DFT results

DFT-HSE06 run on O interstitial near the SiO2/4H-SiC(11-20) interface, 0.4 Å into the amorphous SiO2 from interface 2, bonded to 1 C + 2 Si at charge 0, bonded to 2 Si at charge -2, Fermi level at the VBM of 4H-SiC, against O2 molecules (remark: one site in one model; its rebonding leaves an atom further out short of a bond; its depth differs with its charge; not checked against measurements) finished: formation energy (q = -1) = 2.54 eV